Simulation summary

Compound & Symmetry & Functional & Mean Bader basin volume (Sc) [Å³] & Mean Bader basin volume (Ag) [Å³] & Mean Bader basin volume (Ga) [Å³] \\
\hline
orthorhombic Sc-Ag-Ga compound Sc$_3$Ag$_2$Ga$_3$ & Cmcm, No. 63 & DFT-r2SCAN & 12.5 & 23.6 & 22.3 \\